HSE06 run on ordered Cd0.5Zn0.5Te0.5Se0.5(01-18) slab (R3m), terminated by half a layer of CdSe, with ZnTe beneath, from the bulk band edges finished: ionization potential (IP) = 5.83 eV
HSE06 run on ZnCoPdO4(101) slab (Imma), terminated by half a layer of Co, with Zn beneath, from the bulk band edges finished: ionization potential (IP) = 5.32 eV
r²SCAN run on BaCa(CO3)2 (P21/m), (100) surface, ending in O over 2 O, from the bulk band edges finished: ionization potential (IP) = 6.14 eV
HSE06 run on Cu2ZnSiTe2S2(110) slab (C2), terminated by half a layer of Zn, with Te beneath, from the bulk band edges finished: ionization potential (IP) = 4.92 eV
HSE06 run on Y4Zr3O12 (P-1), (01-1) surface, ending in O over O, O, O and O, from the bulk band edges finished: ionization potential (IP) = 7.19 eV
r²SCAN run on Mg5Se4S (Immm), (001) surface, ending in half a plane of MgSe over MgSe, from the bulk band edges finished: ionization potential (IP) = 5.37 eV
r²SCAN run on AgPdRhO4(001) slab (Imma), Ag-terminated, with 2 O beneath, from the bulk band edges finished: ionization potential (IP) = 5.29 eV
r²SCAN run on double perovskite Cs2NaBiF6(100) slab, terminated by half a layer of Cs2F2, with NaBiF4 beneath, from the bulk band edges finished: ionization potential (IP) = 5.39 eV